Simulation summary

At the r²SCAN level, GdTiO3 (Pnma, No. 62) shows a compression modulus of 193 GPa.
According to r²SCAN, MgAl10O16 (C2/m, No. 12) has a magnetization M of 0.00 μB per atom.
At the r2SCAN+rVV10 level, MgHg2Cd2Te5 (I-4m2, No. 119) shows an E_form of -0.47 eV/atom.
According to HSE06, Cu2Al2Te3S (C2, No. 5) has a HSE06 bulk modulus of 57.6 GPa, a shear modulus calculated with the HSE06 hybrid functional of 28 GPa and a Young's modulus calculated with HSE06 of 72 GPa.
At the AFQMC on cohesion (against r2SCAN) level, RbSrCl3 (Pm-3m, No. 221) shows an auxiliary-field quantum Monte Carlo correction to the cohesive energy of 0.03 eV/atom.
According to r2SCAN+rVV10, MnCr2O8 (P-3, No. 147) (remark: the magnetic order is undecided) has a largest atomic magnetic moment of 2.39 Bohr magnetons, a saturation magnetization of 0.25 T and an energy of the lowest non-ferromagnetic order relative to the ferromagnetic state of 0.0 meV per magnetic atom.
According to r²SCAN, HfRhZn (Pnma, No. 62) has a shear modulus G of 50 GPa and a Young's modulus of 137 GPa.
According to r²SCAN, CaSiTeO6 (P312, No. 149) has a magnetization M of 0.00 μB per atom.